DFT results

NbBO₄ (I4₁/amd) / hybrid DFT (HSE06) / calculated direct band gap: 4.33 eV / calculated band-gap energy (incl. SOC): 4.30 eV / density ρ: 5.29 g/cm^3 / energy above the convex hull of competing phases: -27 meV/atom; vs experimental value: density 5.27 g/cm³ (zircon type, X-ray density)